Calculated properties

crystal & symmetry & case & method & remark & result \\
\hline
amorphous In-Ga-Zn-O (In:Ga:Zn = 1:3:6) & - & Zn atom (bonded to 3 O and 1 H; to 4 O without the defect; 1.75 Å from the defect) at an O vacancy holding one H (charge +1; as H on metal; the missing O was bonded to 1 Ga and 3 Zn; nearest metals Zn at 1.6 Å, Ga at 2.3 Å, Zn at 2.5 Å, Ga at 3.0 Å and Zn at 3.2 Å) & LAK on r2SCAN geometries & such values missed their lab check; a learned potential made the glass & quadrupole coupling C_Q of ⁶⁷Zn -15.0 MHz \\
uncovered (0001) face of cobalt & - & Br atom (in BrSi; bonded to Si) of reacted SiBr4 (split into BrSi (on Co) and 3 × Br (on Co)), coverage 1.19 per nm² & RPBE ΔSCF on r2SCAN+rVV10 geometries & its lab check passed, but had no case like this; other products may be lower & core-level Br 3d5/2 binding energy (from the Fermi level, calibrated to one measured line) 69.40 eV \\
interstitial H atom near the interface of a SiO2 layer on Si(110) & - & 4.4 Å into the amorphous SiO2 from interface 1, bonded to 1 O at charge +1, bonded to 1 Si at charge -1 & TASK & one site in one model; a metastable level in HSE06; its depth differs with its charge; the same calculation in HSE06 missed its lab check & transition level above valence band of Si (+1/0) 0.68 eV \\
β-Ga2O3 & C2/m & Hf on Ga's site next to interstitial O, in its lowest form at each charge & HSE & not checked against measurements & change in formation energy at a hydrostatic volume change of -1.5% (charge -1, Fermi level at the valence band top) 314 meV; change in formation energy at a hydrostatic volume change of +1.5% (charge -1, Fermi level at the valence band top) -306 meV; change in formation energy at +2% biaxial strain in the (001) plane (charge -1, Fermi level at the valence band top) -699 meV; change in formation energy at -1% strain under uniaxial stress along [100] (charge -1, Fermi level at the valence band top) 51 meV; change in formation energy at +1% strain under uniaxial stress along [100] (charge -1, Fermi level at the valence band top) -54 meV \\
W & Im-3m & atomic H_ads on the (110) face, unreconstructed, with the step along [1-11], on the vicinal (5 4 -1) surface with terraces 11.6 Å wide, one H per 8.2 Å of step, with H at the step, bonded to 2 W of the terrace and 1 W of the step's foot & GGA-PBEsol & - & height above the unrelaxed step edge -1.18 Å; offset from the unrelaxed step edge towards the lower terrace 3.02 Å; shortest H-W distance 1.92 Å \\
amorphous phase of GeSe & - & one Ar atom, at one cell's bottleneck, in a ring of 11 Ge and 5 Se atoms, centred 1.83 Å from the nearest atom of the undisturbed glass, closest contact Ar to Se 3.00 Å, at the transition state & r2SCAN+rVV10 & a learned potential made the glass; the top is approximate, as no saddle converged & harmonic wavenumber of the guest with the glass held still (highest mode) 210 cm-1; harmonic wavenumber of the guest with the glass held still (2nd highest mode) 80 cm-1 \\
otherwise H-covered Si(001)-2×1 & - & reaction GeCl3* + H* → GeCl2* + HCl(g) (elimination from an adsorbed fragment; the group's Cl leaves with the other site's H) at the two atoms of one dimer (Si-GeCl3 and Si-H), 2.36 nm² cell & transition-state theory on RPBE//r2SCAN+rVV10 & not checked against measurements; the products lie above the transition state; the saddle may be that of another motion & log10 of the rate constant of crossing the barrier in s⁻¹ (400 °C) -3.0; log10 of the rate constant of crossing the barrier in s⁻¹ (600 °C) 0.9; log10 of the rate constant of crossing the barrier in s⁻¹ (800 °C) 3.4; log10 of the rate constant of crossing the barrier in s⁻¹ (1000 °C) 5.1 \\
cyclo[CCCCHCHCH] adsorbed on Si-terminated tetragonal WSi2(112) precovered with 14.5 Si per nm² & - & 1.24 nm² cell & RPBE//rev-vdW-DF2 & the same calculation in rev-vdW-DF2 missed its lab check on clean surfaces; the surface itself rearranges; the layer rearranges into a lower form than its reference; the search may have missed a lower arrangement of the layer & formation energy (against CH4(g) and H2(g)) 8.06 eV; change in adsorption energy from the clean surface (positive if weaker) -0.07 eV \\
bare ZrN(100) & - & ordered monolayer of the amine C12H27N (R-NH2 → RNH2*, R = dodecyl) & BEEF-vdW on rev-vdW-DF2 geometries & this kind of calculation missed its lab check & packing density with the lowest energy per molecule (out of 3.18, 3.82 and 4.77) 4.77 molecules/nm² \\
one Br atom on free-standing monolayer h-BN with a six-atom hole (one ring) whose 6 rim atoms each carry one H & - & at the transition state for passing through & r2SCAN+rVV10 & - & net spin moment 1 μB \\
rutile TiO2 codoped with 1 In_Ti and 1 Sb_Ti per 16 f.u. & - & lowest arrangement found, stress-free, space group Fmm2, the ideal rutile cell's axes a ≤ b, single domain at 0 K and fixed strain & DFT-LDA & the same calculation in r2SCAN+rVV10 missed its lab check; the rutile cell can't hold a distortion that may lower it; a very soft mode makes the permittivity uncertain along one axis; functionals disagree over twofold along one direction; functionals disagree on whether it's polar; the cell is polar, so this may be a frozen ferroelectric's response; undoped rutile TiO2 comes out much too soft & mean static permittivity 790; static permittivity along a 990; static permittivity along b 990; static permittivity along c 402 \\
gaseous Mg(NH2) & - & name: amidomagnesium & binary-encounter-Bethe (BEB) theory on G0W0 levels//ωB97X-D3(BJ) & not checked against measurements & total electron-impact ionization cross section at 50 eV 6.71 Å²; total electron-impact ionization cross section at 70 eV 6.59 Å²; total electron-impact ionization cross section at 100 eV 6.07 Å²; total electron-impact ionization cross section at 200 eV 4.49 Å²; total electron-impact ionization cross section at 500 eV 2.51 Å²; total electron-impact ionization cross section at 1000 eV 1.49 Å² \\